{"compound": "dissociation step [Pd(C5H7O2)(H2O)2]⁺ = [Pd(C5H7O2)(OH)(H2O)] + H⁺ (aqueous)", "system": "ligand, in any protonation state: acetylacetonate", "method": "ωB97M-V/C-PCM//B3LYP-D4 with no outer waters and a literature proton hydration energy", "remark": "the same calculation in ωB97M-V/SMD missed its lab check; a structure keeps a stray imaginary mode", "acid ionization constant (pK_a) at 25 °C": 2.2}